{"formula": "TiCoSn", "sg": "Pnma, No. 62", "xc": "SevenNet-l3i5 (machine-learned potential)", "incompressibility [GPa]": 124}
{"formula": "ZrTiSe4", "sg": "C2/m, No. 12", "case": "neutral Ti-on-Zr antisite defect (Ti_Zr), 36-atom supercell", "xc": "r2SCAN+D3(BJ)", "remark": "doubtful: the average over energy may be far from the value at the Fermi level itself, and can even change the other way", "DOS near E_F (about ±0.4 eV) [states/eV per atom]": 0.195}
{"formula": "La2Au3Zn4Ga", "sg": "P-4m2", "case": "neutral Au-on-La antisite, 30-atom cell", "xc": "HSE", "DOS near E_F (about ±0.4 eV) [states/eV per atom]": 0.435}
{"formula": "ScZrZn2", "case": "(010)-cut slab, thickness ≈ 14 Å, indexed as {110} in the underlying cubic cell, Y substituted for the outermost Sc", "xc": "GGA-PBEsol", "work function Φ [eV]": 3.64}
{"formula": "ZrCr2Al4", "sg": "I4/mmm", "xc": "SevenNet-l3i5 (machine-learned potential)", "incompressibility [GPa]": 130}
{"formula": "AlB2-type scandium diboride(10-11)", "case": "12.8-Å-thick slab", "xc": "GGA-PBEsol", "work function Φ [eV]": 3.76, "observed": "ScB2 (P6/mmm): work function 2.9 eV (Richardson constant 4.6 A/cm2K2)"}
{"formula": "Co2Cu3NiAl6", "sg": "Pm", "xc": "MACE-MPA-0 (machine-learned potential)", "formation enthalpy [eV/atom]": -0.42}
{"formula": "Hf3TaS2Se6", "sg": "P2/m, No. 10", "xc": "rVV10", "DOS near E_F (about ±0.4 eV) [states/eV per atom]": 0.322}